compound  space group  system  method  remark  result
WNi4  I4/m  (100) top surface, current along [001], single crystal with fully diffuse surfaces  r2SCAN + a Boltzmann size-effect model  not checked against measurements; its bulk resistivity comes from a calculation that missed its lab check  thin-film resistivity at 295 K (5 nm thick) 25.9 μΩ cm; thin-film resistivity at 295 K (10 nm thick) 22.0 μΩ cm; thin-film resistivity at 295 K (20 nm thick) 20.0 μΩ cm
MoB-type tungsten monoboride  -  (001) top surface, current along [100], single crystal with fully diffuse surfaces  r2SCAN + a Boltzmann size-effect model  not checked against measurements; its bulk resistivity comes from a calculation that missed its lab check  thin-film resistivity at 295 K (5 nm thick) 20.1 μΩ cm; thin-film resistivity at 295 K (10 nm thick) 16.8 μΩ cm; thin-film resistivity at 295 K (20 nm thick) 14.9 μΩ cm
Ni3Sn4  C2/m  averaged over orientations, single crystal with fully diffuse surfaces  r2SCAN + a Boltzmann size-effect model  not checked against measurements; its bulk resistivity comes from a calculation that missed its lab check  thin-film resistivity at 295 K (5 nm thick) 31.8 μΩ cm; thin-film resistivity at 295 K (10 nm thick) 23.8 μΩ cm; thin-film resistivity at 295 K (20 nm thick) 19.5 μΩ cm; thin-film resistivity at 295 K (50 nm thick) 16.9 μΩ cm
Pd2In  Pnma  (011) top surface, current along [100], single crystal with fully diffuse surfaces  r2SCAN + a Boltzmann size-effect model  not checked against measurements; its bulk resistivity comes from a calculation that missed its lab check  thin-film resistivity at 295 K (5 nm thick) 51.9 μΩ cm; thin-film resistivity at 295 K (10 nm thick) 38.0 μΩ cm; thin-film resistivity at 295 K (20 nm thick) 30.3 μΩ cm
LuAlSi  Cmcm  averaged over orientations, single crystal with fully diffuse surfaces  RPBE + a Boltzmann size-effect model  not checked against measurements; its bulk resistivity comes from a calculation that missed its lab check  thin-film resistivity at 295 K (5 nm thick) 39.9 μΩ cm; thin-film resistivity at 295 K (10 nm thick) 29.6 μΩ cm; thin-film resistivity at 295 K (20 nm thick) 23.9 μΩ cm; thin-film resistivity at 295 K (50 nm thick) 20.5 μΩ cm
YCoGe2  Cmcm  averaged over orientations, single crystal with fully diffuse surfaces  RPBE + a Boltzmann size-effect model  not checked against measurements; its bulk resistivity comes from a calculation that missed its lab check  thin-film resistivity at 295 K (5 nm thick) 55.7 μΩ cm; thin-film resistivity at 295 K (10 nm thick) 45.4 μΩ cm; thin-film resistivity at 295 K (20 nm thick) 40.2 μΩ cm; thin-film resistivity at 295 K (50 nm thick) 37.4 μΩ cm